Computed values

r2SCAN meta-GGA gives the (100) surface of MgTiNi in P4/nmm (7.5 Å film) a surface energy of 1.78 J/m2.

PET-OMAD-S+D3(BJ) (machine-learned potential) predicts that the (11-20) surface of NaLiBe2As2 in P-3m1 (5.7 Å film) has a surface energy of 1.03 J/m2.

DFT (PBEsol) gives a (100) slab of tetragonal Hf4Ru3Ir in I4/mmm, tetragonal (6.8 Å thick film) a surface energy of 2.31 J/m2.

LDA (VWN) predicts that a (110) slab of tetragonal Y3Cu in P4/mmm, tetragonal (12.2 Å thick film) (remark: doubtful: it includes the strain energy of another functional's geometry) has a surface energy of 1.09 J/m2.

HSE06 hybrid DFT predicts that a (10-10) slab of rhombohedral Ca4Pt3Ag in R-3m, rhombohedral (5.7 Å thick film) (remark: doubtful: it includes the strain energy of another functional's geometry) has a surface energy of 0.77 J/m2.

r2SCAN+rVV10+SOC predicts that the (110) surface of NbPt2 in I4/mmm (9.6 Å film) (remark: doubtful: it includes the strain energy of another functional's geometry) has a surface energy of 2.18 J/m2.

HSE12s predicts that a (001) slab of monoclinic AgZn4 in C2/m, monoclinic (16.5 Å thick film) (remark: doubtful: it includes the strain energy of another functional's geometry) has a surface energy of 0.87 J/m2.

r2SCAN meta-GGA predicts that a (010) slab of orthorhombic Zr3N2 in Immm, orthorhombic (9.0 Å thick film) has a surface energy of 1.64 J/m2.

BEEF-vdW predicts that a (11-20) slab of rhombohedral CsLiTlBi in R3m, rhombohedral (4.9 Å thick film) (remark: doubtful: it includes the strain energy of another functional's geometry) has a surface energy of 0.26 J/m2.

r2SCAN meta-GGA predicts that a (100) slab of tetragonal MgPt5Ag2 in I4/mmm, tetragonal (5.9 Å thick film) has a surface energy of 1.75 J/m2.

r2SCAN meta-GGA predicts that a (110) slab of tetragonal Rh4CoGa5 in P4/mmm, tetragonal (6.3 Å thick film) (remark: doubtful) has a surface energy of 1.49 J/m2.

PBEsol+U gives the (110) surface of half-Heusler LiZnAs in F-43m (16.6 Å film) (remark: doubtful: it includes the strain energy of another functional's geometry) a surface energy of 0.60 J/m2.